Computed values

Task: estimate the r²SCAN+rVV10 result for niobium oxide trifluoride (P-1).
Answer: Bader volume averaged over Nb sites 9.1 Å³, Bader volume averaged over O sites 16.3 Å³ and Bader volume averaged over F sites 15.4 Å³

Task: estimate the r²SCAN+rVV10 result for Cs$_{2}$OSeCl$_{4}$ (Cmcm).
Answer: distance between the nearest oxygen and selenium atoms 1.61 Å, distance between the nearest selenium and chlorine atoms 2.51 Å, distance between the nearest cesium and oxygen atoms 3.24 Å and distance between the nearest cesium and chlorine atoms 3.46 Å

Q: What does r²SCAN+rVV10 give for CsCeTeSe (P-3m1)?
A: The distance between the nearest cerium and selenium atoms is 3.03 Å, the distance between the nearest cerium and tellurium atoms is 3.19 Å and the distance between the nearest cesium and selenium atoms is 3.64 Å.

Q: What does r2SCAN give for Li$_{2}$SrCeF$_{8}$ (I-4)?
A: The elastic stiffness C16 is 10.3 GPa.